formula	space group	case	method	density of states within about 0.2 eV of the Fermi level [states/eV per atom]
TiNiGe₂(1 0 0)	P4/nmm	film thickness 7.4 Å	DFT-LDA	0.841